Calculated properties

an extra Li atom in amorphous GeSe, charge +1, mean over cells' lowest sites by DFT (r2SCAN) (remark: this method missed its lab check; a learned potential made the glass) => nearest-neighbour distance from Li 2.62 Å
an extra Li atom in amorphous TiSi2O6, charge +1, mean over cells' lowest sites by DFT (r2SCAN) (remark: this method missed its lab check; a learned potential made the glass) => nearest-neighbour distance from Li 1.87 Å